DFT results

Calculations on Cr(Mo) (site 1 of 3) in tantalum tungsten molybdenum nitride TaW3Mo3N7 (Cm) (1 in 9) with PBEsol yield a substitution energy of -0.59 eV. With HSE12, we obtain for the (110) surface of Cr2Co (I4/mmm) (8.5 Å film) an average DOS within approximately ±0.2 eV of the Fermi level of 0.461 states/eV per atom. Calculations on the (010) Sc2Cr2CSi2 surface (C2/m) (8.6 Å film) with PBEsol yield a vacuum work function of 4.02 eV. Calculations on neutral Sb(Al) (next to 4 P) in In3Al2P3Sb2 (Cm) (30-atom cell) with r2SCAN yield an average nearest-neighbor outward relaxation at the defect site of 0.224 Å and a maximum host-atom displacement of 0.333 Å. Calculations on MgCd3S3Se (Cm) with sX-LDA yield a calculated max. energy gap near E_F of 1.820 eV and a calculated HOMO-LUMO energy gap ΔE_HL of 1.820 eV. With r2SCAN, we obtain for neutral Al(Ga) (4-fold site) in intermetallic Ca2InGa3Al4 (P-4m2) (40-atom cell, from the pure elements) an energy of formation of 0.19 eV. Calculations on a neutral Sr vacancy in SrCaPI (R3m) (28-atom cell) with r2SCAN yield a net spin magnetic moment per cell of 2 Bohr magnetons and a largest atomic spin magnetic moment of 0.231 Bohr magnetons. Calculations on intermetallic TiV2Sn (P42/mmc) with PET-MAD-S 1.6 (machine-learned potential) yield a formation energy of -0.16 eV/atom. With SevenNet-0 (machine-learned potential), we obtain for the lanthanum praseodymium silver oxide LaPrAg2O5 (Cm) (remark: doubtful: the cell and its end members may not have kept one structure) a La2Ag2O5–Pr2Ag2O5 mixing energy (C2/m endmembers as reference) of 0.323 meV per atom. With r2SCAN, we obtain for Ge(Cu) in copper oxide Cu2O (Pn-3m) (12.5% Ge) a calculated HOMO-LUMO energy gap ΔE_HL of 0.000 eV. Calculations on As(Sn) in GeSi3C3Sn (Pm) (1 in 4) with PBEsol+D3(BJ) yield an average DOS within approximately ±0.4 eV of the Fermi level of 0.085 states/eV per atom. Calculations on Cu(Mn) in Sr2MnTe2F2 (P-4m2) (1 in 4) with vdW-DF2 (remark: doubtful: the moment doesn't fit the electron count, so bands are partly filled on this k-mesh) yield a net spin magnetic moment per cell of 4.222 Bohr magnetons and a largest atomic spin magnetic moment of 4.197 Bohr magnetons.